DFT results

Calculations on rhombohedral intermetallic Sc₂MgHf [R3m, no. 160] with DFT-r2SCAN yield a Sc-site μ_spin magnitude (incl. SOC) of 0.27 μ_B.